First-principles data

glassy InGaZnO4, O atom (neighbours Ga at 1.90 Å (which has 4 O), In at 2.13 Å (5 O), In at 2.14 Å (5 O); 2.67 Å from the defect) at an O vacancy (charge 0; the missing O was bonded to 1 In, 1 Ga and 1 Zn; nearest metals In at 1.8 Å, Zn at 1.9 Å, Ga at 2.3 Å, In at 2.9 Å and In at 3.5 Å), spectral broadening 1 eV, measured ZnO peak used as the energy calibration standard
functional: r²SCAN with a full core hole
remark: such values missed their lab check; a learned potential made the glass
onset of the O K-edge absorption (where the cross-section reaches 0.25 Mb): 531.50 eV
centroid of the O K-edge absorption (over 528 to 548 eV): 538.55 eV
peak energy of the O K-edge absorption (1st of 3 peaks): 532.8 eV
peak energy of the O K-edge absorption (2nd of 3 peaks): 536.5 eV
peak energy of the O K-edge absorption (3rd of 3 peaks): 542.7 eV